DFT results

Crystal  Space group  Case  Method  Result
SnSi4  Imm2  -  CHGNet 0.3.0 (machine-learned potential)  volume 23 Å³ per atom
Te2SeSO8  Cm  -0.8% uniaxial strain parallel to [100]  mBEEF  mean electron effective mass 0.60 electron masses
C5H13Cl3N2Zn  P21  at 8 GPa  HSE06+D3  calculated smallest direct gap 7.173 eV
Au4Ga3P3  P3m1  -  HSE06  density of states within about 0.2 eV of the Fermi level 0.255 states/eV per atom
langasite Ba3Fe3Si2TaO14  -  ferromagnetic alignment  PBEsol+U  largest spin moment on one atom 3.709 μB
C4H5N3O5  P-1  +0.75% biaxial strain in the (001) plane  DSH  calculated band gap 5.6 eV
Cu3TaS3Te  R3m  -2% uniaxial strain along [1-100]  B3LYP  calculated smallest direct gap 3.483 eV
eta-AuSn4  Ccce  +2.4% uniaxial strain parallel to [100]  PBEsol  density of states within about 0.2 eV of the Fermi level 0.462 states/eV per atom; uniaxial stress, positive in tension 1.407 GPa